{"compound": "beta-magnesium hydride", "space_group": "Pa-3", "method": "r2SCAN", "energy relative to the rutile structure [meV/atom]": 37.13}
{"compound": "HgCd2S3 (mercury cadmium sulfide)", "space_group": "P63mc", "system": "with the lattice vectors of HgZn2S3", "method": "PBE0@PBE", "calculated band gap [eV]": 2.29}